Simulation summary

| crystal | symmetry | system | method | remark | result |
|---|---|---|---|---|---|
| a 3-layer stack of α-In2Se3-type Ga2Se3 (fourfold side down) in AbBcA BaAcB AbBcA stacking | - | sites lettered from the bottom, anions in capitals | rev-vdW-DF2 | not checked against measurements; rough, as the gap is nearly or fully closed | valence band maximum with respect to the top-surface vacuum level -6.183 eV; energy of the conduction band bottom with the top-side vacuum level set to zero -6.329 eV |
| outward nitrogen transport at the (100)-oriented molybdenum surface | - | 1.3 N atoms/nm², from its most stable site 2.15 to 4.3 Å deep to that up to 2.15 Å deep | RPBE on rescaled rev-vdW-DF2 geometries | the same calculation in rev-vdW-DF2 missed its lab check | overall activation barrier E<sub>a</sub> (not ZPE-corrected) 0.90 eV |
| zirconium silicate (ZrSiO<sub>4</sub>) | I4<sub>1</sub>/amd | vanadium substitutional on silicon | HSE06 | less sure for a partly filled d or f shell; a charge may not be stable; the carriers may be the host's own; the host's gap may be too narrow; this method missed its lab check | ε(-1/-2) − E<sub>v</sub> 6.29 eV; E<sub>c</sub> − ε(-1/-2) 0.17 eV |
| cubic gallium arsenide | - | titanium substitutional on gallium, charge 0, spin 1/2, about D2d symmetry, nucleus: As with 3 Ga at 2.45 to 2.46 Å and 1 Ti at 2.51 Å, 2.51 Å from the atom with the most spin, mean of 4 alike | r²SCAN on HSE06 geometries | - | C<sub>Q</sub>(⁷⁵As) -93.2 MHz; atomic spin population (Voronoi partitioning) -0.010 electrons |